Computed values

We ran HSE06 + one-dimensional multiphonon theory on Sc on Al's site next to interstitial H in wurtzite AlN (P63mc) (net spin 0 μB at charge +1 and 1 μB at charge 0, in a metastable form at charge +1) (remark: one charge is never the lowest (negative U); one vibration describes it poorly; depends on where the coupling is taken; such values missed their lab check badly, and real capture can be far faster) and found that its hole trapping cross-section at 300 K, direct multiphonon mechanism, trap charge 0 before capture is 5.8e-16 cm², its hole trapping cross-section at 150 K, direct multiphonon mechanism, trap charge 0 before capture is 7.6e-16 cm², its hole trapping cross-section at 450 K, direct multiphonon mechanism, trap charge 0 before capture is 5.2e-16 cm², its hole capture coefficient Cp at 300 K by direct multiphonon capture, initial charge state 0 is 5.3e-09 cm³/s and its activation energy of the hole capture cross section near 300 K for charge state 0 is -0.01 eV.

When a neighbouring Nb_Mo + O_Se defect pair in a free-standing 2H-MoSe₂ monolayer is calculated with rev-vdW-DF2 (remark: a lower bound, as the guest's own compounds aren't counted; not checked against measurements), the neutral defect formation energy under Mo-rich conditions (Nb referenced to bcc Nb, O to O₂ gas) is -3.19 eV and the neutral defect formation energy under Se-rich conditions (Nb referenced to bcc Nb, O to O₂ gas) is -4.11 eV.